Simulation summary

HSE06 on r²SCAN geometries predicts that a Ga atom (bonded to 4 O; 3.73 Å from the defect) at interstitial H (charge -1; as a hydroxyl; nearest metals Ga at 2.5 Å, Zn at 2.5 Å, In at 2.7 Å, Zn at 3.0 Å and In at 3.1 Å) in amorphous InGaZnO<sub>4</sub> with a low mass density of 5.24 g cm⁻³ (remark: such values missed their lab check; a learned potential made the glass; it may ionize in a larger cell; metals trap two of the electrons, and in HSE06 such forms are almost never as stable as charge +1; includes a lasting rearrangement of the glass) has a ⁷¹Ga quadrupole coupling constant (C_Q) of 15.1 MHz.

HSE06-D3//r²SCAN+rVV10 predicts that SiH2(NMe2)2 adsorbed on fluorinated α-Al2O3(0001), with 15.3 bridging F per nm² (coverage 0.73 per nm², intact) (remark: not checked against measurements) has an adsorption energy (negative if bound) of -0.49 eV.

HSE06 on r²SCAN geometries gives an In atom (bonded to 6 O; 3.53 Å from the defect) at an O vacancy holding one H (charge -1; as H on metal; the missing O was bonded to 3 In and 1 Ga; nearest metals In at 2.0 Å, Ga at 2.1 Å, In at 2.5 Å, In at 3.3 Å and In at 3.6 Å) in amorphous In-Ga oxide (In:Ga = 3:1) (remark: such values missed their lab check, which had only other elements; a learned potential made the glass; it may ionize in a larger cell; metals trap two of the electrons, and in HSE06 such forms are almost never as stable as charge +1; includes a lasting rearrangement of the glass) a ¹¹⁵In quadrupole coupling C_Q (eQV_zz/h) of 149 MHz.

TASK on r²SCAN geometries gives SiGe (F-43m) with Sb on 6.25% of the Si sites (1.5×10²¹ cm⁻³) (ordered alloy, periodic array of neutral dopants, at the undoped r2SCAN lattice, no spin-orbit coupling) (remark: the same calculation in HSE06 missed its lab check) an electron effective mass from the plasma frequency (undoped host, rigid bands, same n) of 0.383 mₑ and an unscreened plasma energy E<sub>p</sub> for an equal density of conduction electrons in the frozen band structure of the undoped crystal of 2.30 eV.

HSE06 + one-dimensional multiphonon theory gives a Tc substitutional on Ga in cubic GaP (net spin 0 μB at charge 0 and 1 μB at charge -1) (remark: from an extrapolated curve; other routes probably dominate; such values missed their lab check badly, and real capture can be far faster) a direct non-radiative multiphonon capture cross-section for electrons at room temperature, defect initially in charge state 0 of 4.4e-17 cm², a direct non-radiative multiphonon capture cross-section for electrons at 150 K, defect initially in charge state 0 of 5.2e-18 cm², a direct non-radiative multiphonon capture cross-section for electrons at 450 K, defect initially in charge state 0 of 1.7e-16 cm², an electron capture coefficient C<sub>n</sub> at room temperature by direct multiphonon capture, initial charge state 0 of 8.4e-10 cm³/s and an apparent activation energy for thermally activated electron capture, from σ<sub>n</sub>(T) near 300 K, capture at charge 0 of 0.09 eV.

RPBE predicts that Os on Al(110) in pseudomorphic registry (remark: the same calculation in r2SCAN+rVV10 missed its lab check on wetting; the first layer mixes with or tears the substrate; includes a change of the substrate itself) has a formation energy per atom of monolayer 1 relative to the unstrained bulk metal (negative = wetting) of -0.23 eV, an areal energy cost of depositing the first monolayer from the bulk metal (negative if favorable) of -0.31 J m-2 and a binding energy per atom of the first monolayer relative to free atoms (positive = bound) of 7.82 eV.

r²SCAN gives V_O near the interfaces of a HfO<sub>2</sub>/SiO<sub>2</sub> bilayer on Si(001) (1.1 Å into the amorphous HfO2 from interface 2, the first interface of SiO2 with HfO2, total charge 0, reaction: the O vacancy + H2 → 2 H on its cations) (remark: one path at one site in one model; the start was held apart, and is no minimum; the H2 is bound to the site; not checked against measurements) a reaction energy, ΔE of -2.48 eV.

RPBE//r²SCAN+rVV10 gives the reaction H* + H* → H2(g) (recombinative desorption) at the two atoms of one dimer (Ge-H and Ge-H) on H-covered pseudomorphic Si<sub>0.5</sub>Ge<sub>0.5</sub>(001)-2×1 with the in-plane lattice of Si, film strain −2.0% (A = 2.36 nm² per surface cell) (remark: r2SCAN+rVV10 missed its lab check on barriers; a higher saddle may lie on the way; one random arrangement of the alloy; other bonds change too; the surface rearranged as it relaxed) an activation energy E<sub>a</sub> of 2.01 eV and a reverse activation energy from the adsorbed products of 1.11 eV.